Simulation summary

Q: What does DFT (r2SCAN) give for a (100)-oriented film of TiGeO$_{4}$ (about 9 Å thick (on the ordered crystal's own axes))?
A: The E$_{vac}$ − E$_{CBM}$ is 4.40 eV.

Task: estimate the HLE17 result for an InAl$_{2}$As$_{3}$(100) slab (space group Pmn2$_{1}$, orthorhombic) (12.3 Å film).
Answer: E$_{vac}$ − E$_{CBM}$ 4.66 eV